Simulation summary

Bi₈Mg₄Eu₃Sr (Amm2) was studied in HSEsol (remark: doubtful: it includes the strain energy of another functional's geometry), where its energy relative to the composition-weighted average of EuMgBi₂ and SrMgBi₂ in their I4/mmm forms equals -1.037 meV atom⁻¹.